Q: What does transition-state theory with Eckart tunneling on ωB97M-V//ωB97X-D3(BJ) give for the gas-phase protolysis MoCl5 + (CH3)3CNH2 → Mo((CH3)3CNH)Cl4 + HCl (remark: this method missed its lab check on rates)?
A: The log10 P_rxn (per collision, T = 100 °C, high-pressure limit) is -8.7, the log10 P_rxn (per collision, T = 200 °C, high-pressure limit) is -8.2, the log10 P_rxn (per collision, T = 300 °C, high-pressure limit) is -7.9 and the log10 P_rxn (per collision, T = 400 °C, high-pressure limit) is -7.6.

Q: What does transition-state theory on r2SCAN+rVV10 give for the reaction N-H* + Mo(NMe2)4 → N-Mo(NMe2)3* + HNMe2 (Mo(NMe2)4 = tetrakis(dimethylamido)molybdenum) on a-Si3N4 with an areal density of 4.3 per nm² for NH2 and 4.3 per nm² for NH (1.16 nm² cell, gas at 10 Pa) (remark: this method missed its lab check on sticking probabilities; its edge-sharing tetrahedra may be unusually reactive; one patch of a glass that a learned potential made; the slab has a lower form)?
A: The lg of the reactive collision probability at the surface at 250 °C is -5.7.

Q: What does transition-state theory with Eckart tunneling on ωB97M-V//ωB97X-D3(BJ) give for the metathesis reaction MoF6 + BCl3 → MoClF5 + BCl2F in the gas phase (remark: not checked against measurements)?
A: The log10 P_rxn (per collision, T = 100 °C, high-pressure limit) is -13.9, the log10 P_rxn (per collision, T = 200 °C, high-pressure limit) is -11.9, the log10 P_rxn (per collision, T = 300 °C, high-pressure limit) is -10.7 and the log10 P_rxn (per collision, T = 400 °C, high-pressure limit) is -9.8.

Q: What does transition-state theory on r2SCAN+rVV10 give for the reaction [C4H9S]* + Ti(NMe2)4 → NMe2* + [C4H9S]Ti(NMe2)3 (Ti(NMe2)4 = tetrakis(dimethylamido)titanium) at a full inhibitor layer of butanethiol (bound by BuSH + OH* → C4H9S* + H2O; 2.7 per nm²) on amorphous TiO2 surface bearing 4.1 OH groups per nm² (1.46 nm² cell, gas at 10 Pa) (remark: not checked against measurements; no saddle was found; one patch of a glass that a learned potential made; the products lie above the transition state; with estimated vibrations)?
A: The lg of the reactive collision probability at the surface at 250 °C is -2.6.

Q: What does transition-state theory with Eckart tunneling on ωB97M-V//ωB97X-D3(BJ) give for the gas-phase reaction CoCp(CO)2 + Si(NH2)4 → Co(NHSi(NH2)3)(CO)2 + CpH (second reactant: a molecular model of an amino group; surface modeled: silicon nitride) (remark: not checked against measurements; another of the model's groups binds in the highest saddle, which may lie too low; needs a change of spin, so may be far slower)?
A: The log10 of the reactive fraction of collisions (spin-triplet route, 100 °C, infinite-pressure limit) is -22.1, the log10 of the reactive fraction of collisions (spin-triplet route, 200 °C, infinite-pressure limit) is -18.5, the log10 of the reactive fraction of collisions (spin-triplet route, 300 °C, infinite-pressure limit) is -16.1 and the log10 of the reactive fraction of collisions (spin-triplet route, 400 °C, infinite-pressure limit) is -14.4.

Q: What does transition-state theory on r2SCAN+rVV10 give for the reaction OH* + Hhfac → hfac* + H2O (Hhfac = hexafluoroacetylacetone (enol)) on amorphous HfO2 surface bearing 6.7 OH groups per nm² (1.19 nm² cell, gas at 10 Pa) (remark: this method missed its lab check on sticking probabilities; one patch of a glass that a learned potential made; with estimated vibrations)?
A: The lg of the reactive collision probability at the surface at 250 °C is 0.0.

Q: What does transition-state theory with Eckart tunneling on ωB97M-V//ωB97X-D3(BJ) (ωB97X-V for some structures) give for the metathesis reaction MoCl4 + SiH2Cl2 → MoHCl3 + SiHCl3 in the gas phase (remark: not checked against measurements)?
A: The log10 P_rxn (per collision, T = 100 °C, high-pressure limit) is -17.7, the log10 P_rxn (per collision, T = 200 °C, high-pressure limit) is -15.1, the log10 P_rxn (per collision, T = 300 °C, high-pressure limit) is -13.4 and the log10 P_rxn (per collision, T = 400 °C, high-pressure limit) is -12.2.

Task: estimate the transition-state theory on rev-vdW-DF2//r2SCAN+rVV10 result for the reaction [C4H9O3P]H* + Ru(EtCp)2 → [C4H9O3P]Ru(EtCp)* + EtCpH (Ru(EtCp)2 = bis(ethylcyclopentadienyl)ruthenium) at a full inhibitor layer of butylphosphonic acid (bound by BuPO3H2 → PC4H10O3* + ½ H2; 5.6 per nm²) on clean TiN(100) surface (1.78 nm² cell, gas at 10 Pa) (remark: not checked against measurements; from a constrained structure, not a true saddle; with estimated vibrations).
Answer: lg of the reactive collision probability at the surface at 250 °C -91.6

Q: What does transition-state theory with Eckart tunneling on ωB97M-V//ωB97X-D3(BJ) give for the abstraction MoO2Cl2(g) + CH3(g) → MoO2Cl(g) + CH3Cl(g) (remark: not checked against measurements)?
A: The log10 P_rxn (per collision, T = 100 °C, high-pressure limit) is -12.3, the log10 P_rxn (per collision, T = 200 °C, high-pressure limit) is -10.6, the log10 P_rxn (per collision, T = 300 °C, high-pressure limit) is -9.4 and the log10 P_rxn (per collision, T = 400 °C, high-pressure limit) is -8.6.

Q: What does transition-state theory with Eckart tunneling on ωB97M-V//ωB97X-D3(BJ) give for the homogeneous gas-phase protolytic reaction between NbBr5 and HCl producing NbBr4Cl and HBr (remark: this method missed its lab check on rates)?
A: The log10 P_rxn (per collision, T = 100 °C, high-pressure limit) is -7.4, the log10 P_rxn (per collision, T = 200 °C, high-pressure limit) is -6.7, the log10 P_rxn (per collision, T = 300 °C, high-pressure limit) is -6.2 and the log10 P_rxn (per collision, T = 400 °C, high-pressure limit) is -5.8.

Q: What does transition-state theory with Eckart tunneling on ωB97M-V//ωB97X-D3(BJ) give for the gas-phase reaction Hf(MeCp)2(CH3)2 + cyclo[OSiH2OSiH2] → Hf(OSiH2OSiH2CH3)(MeCp)2(CH3) (second reactant: a molecular model of a siloxane ring of two Si; surface modeled: silica) (remark: not checked against measurements; overstated, as the saddle lies below the reactants)?
A: The log10 P_rxn (per collision, T = 100 °C, high-pressure limit) is -7.5, the log10 P_rxn (per collision, T = 200 °C, high-pressure limit) is -7.5, the log10 P_rxn (per collision, T = 300 °C, high-pressure limit) is -7.4 and the log10 P_rxn (per collision, T = 400 °C, high-pressure limit) is -7.3.

Task: estimate the transition-state theory with Eckart tunneling on ωB97M-V//ωB97X-D3(BJ) result for the homogeneous gas-phase protolytic reaction between RhCl(PF3)2 and N2H4 producing Rh(NH2NH)(PF3)2 and HCl (remark: this method missed its lab check on rates; overstated, as the saddle lies below the reactants; the pair may be trapped as a complex).
Answer: log10 P_rxn (per collision, T = 100 °C, high-pressure limit) -0.8, log10 P_rxn (per collision, T = 200 °C, high-pressure limit) -1.4, log10 P_rxn (per collision, T = 300 °C, high-pressure limit) -2.2 and log10 P_rxn (per collision, T = 400 °C, high-pressure limit) -2.8